DFT results

Q: What does RPBE ΔSCF on r²SCAN+rVV10 geometries give for a surface Ru atom (bonded to H, 6 Al and 4 Ru, and to C of the adsorbate; level with the adsorbate-free surface's top heavy atom) beside reacted Sn(NMe2)4 (split into C6H18N3Sn (on Al and Ru) and C2H6N (on Al and Ru)) on clean RuAl(110) (adsorption density 1.00 nm⁻²) (remark: its lab check passed, but had no case like this; other products may be lower)?
A: The Ru 3d5/2 BE shift from the substrate signal is -0.09 eV.